First-principles data

At the PBEsol level, tetragonal PdGeSi [I4mm, #107] shows a formation energy of -0.1 eV atom⁻¹. According to HSE06, tetragonal NbAg4 [I4/m, #87] (under biaxial strain of -3% in the (001) plane) has an average DOS within approximately ±0.2 eV of the Fermi level of 0.572 states/eV per atom, an E_strain of 12.81 meV per atom and a direction-averaged in-plane stress σip (positive for tension) of -4.630 GPa. At the r2SCAN level, vanadium dioxide(R) (remark: doubtful) shows a min. optical phonon freq. at Γ (imag. as negative) of -292.3 1/cm. At the HSE06 level, rhombohedral ordered In0.75Al0.25N [R3m, #160] shows a crystal density of 6.263 g cm⁻³, a nearest-neighbor distance averaged over all atoms of 2.048 angstrom, a cell length a of 3.413 angstrom, a lattice constant c of 33.71 angstrom and a mean N-site bond distance (CN = 4) of 2.098 angstrom.